First-principles data

PtTe (space group R-3m), As substituting for Te, 1 in 14 by HSE06+D3(BJ) => average DOS within approximately ±0.4 eV of the Fermi level 0.363 states/eV per atom
AlMoV₆ (space group #200) by r²SCAN+D3(BJ)-ATM => average DOS within approximately ±0.4 eV of the Fermi level 0.983 states/eV per atom
Ti3CrRu4 (space group P4/mmm), neutral Ti vacancy (14-fold site), 32-atom cell by r2SCAN => average DOS within approximately ±0.4 eV of the Fermi level 0.557 states/eV per atom, spin polarisation of the electronic states near the Fermi level 47.56 %, maximum local spin moment 2.472 μB
Ni3Si (space group Pm-3m), Fe substituting for Si, 1 in 8 by r2SCAN => average DOS within approximately ±0.4 eV of the Fermi level 0.564 states/eV per atom, spin polarisation of the electronic states near the Fermi level -31.03 %, total spin magnetic moment of the cell 7.543 μB, maximum local spin moment 3.338 μB
Ag₃Te (space group #12) by vdW-DF2 => average DOS within approximately ±0.4 eV of the Fermi level 0.228 states/eV per atom
MoTa₆C₇ (space group #12), substitutional hafnium on the tantalum site (site 1 of 3), substitution level 1/18 by HSE06 (remark: doubtful: the cell isn't fully relaxed) => average DOS within approximately ±0.4 eV of the Fermi level 0.265 states/eV per atom
D019 SnTi₃ (space group #194), substitutional gold on the tin site, substitution level 1/6 by r²SCAN+SOC => average DOS within approximately ±0.4 eV of the Fermi level 1.089 states/eV per atom
MnMo₅Nb₆ (space group #71) by r2SCAN => average DOS within approximately ±0.4 eV of the Fermi level 0.649 states/eV per atom